Calculations on triclinic AgCu₂MgO₂(SeO₄)₂ in No. 1 with r²SCAN+U yield a nearest neighbours (Se–O) of 1.61 Å, a nearest neighbours (Cu–O) of 1.79 Å, a nearest neighbours (Mg–O) of 1.93 Å and a nearest neighbours (Ag–O) of 2.25 Å. Calculations on monoclinic Y₅In in No. 8 with r2SCAN yield a nearest neighbours (Y–In) of 3.24 Å and a nearest neighbours (Y–Y) of 3.36 Å. With r2SCAN, we obtain for orthorhombic Zr₂Pd₃ in No. 63 a nearest neighbours (Zr–Pd) of 2.75 Å. Calculations on hexagonal Ba₂CaZn₆ in No. 191 with r2SCAN yield a nearest neighbours (Zn–Zn) of 2.54 Å, a nearest neighbours (Ca–Zn) of 3.37 Å and a nearest neighbours (Ba–Zn) of 3.46 Å.